Formula, Space group, Case, Method, Result
Cd3STe2, Imm2, -, PET-OMat-S+D3(BJ) (machine-learned potential), energy of formation -0.45 eV per atom
FePt2Ni2(11-20), R3m, t_film = 8.0 Å, PBEsol, net moment 1.02 μB per atom